Computed values

## bare tungsten(110), reaction MoCl5 → MoCl5* (between the inhibitors) at a full inhibitor layer of ethanol (bound by EtOH → C2H5O* + ½ H2; 6.7 per nm²), 1.48 nm² supercell
rev-vdW-DF2//r2SCAN+rVV10 results
remark: not checked against measurements; the inhibitors move aside, over an unknown barrier
reaction energy (from the separated reactants to the adsorbed products): -1.21 eV

## otherwise H-covered Si(001)-2×1, reaction Si2H5* → SiH* + SiH4(g) (elimination from an adsorbed fragment; the group's SiH3 leaves with one of its own H atoms) at the two atoms of one dimer (Ge-Si2H5 and Ge-H), 2.36 nm² cell
ωB97M-V//r2SCAN+rVV10 with a CCSD(T) cluster correction results
remark: not checked against measurements
reaction energy (to the separated products): 2.05 eV
reaction energy (to the adsorbed products, before desorption): 1.91 eV
desorption energy of the gaseous product: 0.14 eV

## amorphous HfSiO4, reaction Si-O + H2O → Si-OH + H-O of one molecule with one Si-O bond, lowest found in a search over such bonds
r2SCAN on r2SCAN+rVV10 geometries results
remark: the same calculation in r2SCAN+rVV10 missed its lab check on reaction energies; a learned potential made the glass; the search is unsure in glasses with a metal
reaction energy (from the free gas and the empty glass, negative if favourable): -0.77 eV

## GaN (0001) face covered with adsorbed hydrogen, reaction InCH3(g) + H* → InH(CH3)* (insertion in a surface bond) at a surface Ga atom, H coverage of 3/4 monolayer, surface supercell of 1.05 nm²
HSE06-D3(BJ)//r2SCAN+rVV10 results
remark: not checked against measurements; other bonds change too
reaction energy (from the separated reactants to the product): -2.29 eV

## bare molybdenum(110), reaction Hthd → C11H19O2* + H* (by C-H scission; Hthd = 2,2,6,6-tetramethyl-3,5-heptanedione (enol)), 1.54 nm² supercell
r2SCAN+rVV10 results
remark: not checked against measurements
reaction energy (from the separated reactants to the adsorbed products, with the surface annealed): -3.47 eV

## F-terminated α-Al2O3(0001) (15.3 F/nm²), ligand transfer F* + AlCl(CH3)2 → Cl* + AlF(CH3)2, which hands Cl to a top Al atom (originally bonded to 3 O and 3 F), 1.37 nm² surface cell
ωB97M-V//r2SCAN+rVV10 results
remark: not checked against measurements; a surface atom is also pulled from its site; the product has a lower form
reaction energy (from the separated reactants to the separated products): 2.53 eV
desorption energy of the gaseous product: 1.91 eV

## bare copper(111), reaction AlMe3 → C3H8Al* + H* (by C-H scission; AlMe3 = trimethylaluminium), 0.88 nm² supercell
r2SCAN+rVV10 results
remark: not checked against measurements
reaction energy (from the separated reactants to the adsorbed products): -0.92 eV

## reaction Co(tmeda)Cl2* → Co(CH3N(CH2)CH2CH2N(CH3)CH3)Cl2* + H* on Si-terminated CoSi2(111), tmeda: tetramethylethylenediamine
optB88-vdW//rev-vdW-DF2 results
remark: this method puts whole depositions too far uphill
reaction energy (each species adsorbed separately): -0.14 eV